| crystal | space group | theory | compression modulus [GPa] |
|---|---|---|---|
| triclinic As2SnSe5 | P1, triclinic | PET-OMAD-S+D3(BJ) (machine-learned potential) | 20 |
| ScInZr2N4 | Cmmm | MACE-MPA-0 (machine-learned potential) | 198 |